HF2⁻ pathway for Si–N cleavage of the SiO_xN_y model cluster Si(OSiH3)(NH2)2-NHSiH3 in water, associative pathway, 3 additional explicit waters, etchant concentration 1 mol/L; PBE0-D3(BJ)/SMD//B3LYP-D4 (remark: this method missed its lab check; the change with temperature is unreliable; probably overstates the barrier, as another protonated group would leave first; ωB97M-V's Si-N barriers are far below those from measured etch rates); log10(k_Eyring/s⁻¹) per bond at 80 °C with 1 mol/L etchant 1.1
aqueous cleavage of the Si-O bond of Si(OH)2-O in the ring Si(OH)2O(SiH2O)4 (a cluster model of SiO2) by OH⁻, associative pathway, 3 additional explicit waters, etchant concentration 1 mol/L; PBE0-D3(BJ)/SMD//B3LYP-D4 (remark: this method missed its lab check; the change with temperature is unreliable); log10(k_Eyring/s⁻¹) per bond at 80 °C with 1 mol/L etchant 2.5
reaction of the F⁻ anion with Si(OSiH3)2Cl–OSiH3 (model compound for SiO2) that cleaves the Si–O linkage in water, associative pathway, 3 additional explicit waters, etchant concentration 1 mol/L; r2SCAN-D4/SMD//B3LYP-D4 (remark: this method missed its lab check; the change with temperature is unreliable; a lower path may exist); log10(k_Eyring/s⁻¹) per bond at 80 °C with 1 mol/L etchant -1.1
Si–Si bond hydrolysis by liquid water at the (100)-like SiHF-Si edge site of the H-terminated Si10 cage cluster, model with 3 extra explicit waters, reacting associatively in pure water; PBE0-D3(BJ)/SMD//B3LYP-D4 (remark: this method missed its lab check; the change with temperature is unreliable); log10 of the per-bond transition state theory rate in s⁻¹ at 80 °C in pure H2O 0.5; log10 of the per-bond transition state theory rate in s⁻¹ at 160 °C in pure H2O 1.3